r²SCAN+D3(BJ)-ATM run on trigonal CaAu₂AgZn₂ [#164], Hg-for-Zn substitution (HgZn), substituted fraction x = 1/12 finished: D(E) averaged from about 0.4 eV below to about 0.4 eV above EF = 0.342 states/eV per atom
BEEF-vdW run on full-Heusler HfNi₂Sn [#225] finished: D(E) averaged from about 0.4 eV below to about 0.4 eV above EF = 0.567 states/eV per atom